1. Hg₄SSeTe₂ in #6: DFT-PBEsol ⟨d⟩ from the Hg site to its 4 NNs 2.721 angstrom